Simulation summary

ordered Ge0.125Si0.875 [P-43m, No. 215], neutral vacant Si site (Va_{Si}) / r²SCAN / total magnetic moment difference (cell with one vacancy minus perfect cell): 0.00 Bohr magnetons
Sb2S3 [R-3m, No. 166], (0001) facet / r2SCAN+rVV10 / specific surface energy: 0.15 J/m2
CaAu3Cd2 [P63/mmc], (0001) surface / r²SCAN / specific surface energy: 0.72 J/m2
ordered CdSn0.5Ge0.5N2 [I-42m, No. 121] / r²SCAN / atomic volume: 14.2 Å^3/atom
Y3Cu3P4 [R-3m] / r²SCAN / ρ_calc: 5.36 g/cm³ / formation energy with respect to competing phases: 34 meV/atom / cohesive energy Ec: 4.91 eV atom⁻¹ / Fermi-level density of states: 0.08 per eV per atom
chalcopyrite-type BeSiP2 / r²SCAN / calculated band-gap energy: 1.46 eV
LaCuO3 [R-3c, No. 167] / r2SCAN+U / shear modulus G: 70 GPa / E-modulus: 185 GPa
Na3VO4 [Pnma, No. 62] / r²SCAN / electron self-trapping energy: 1.05 eV / self-trapped electron level depth: 2.25 eV / self-trapping energy EST of an electron polaron on a metal or metalloid atom: 1.05 eV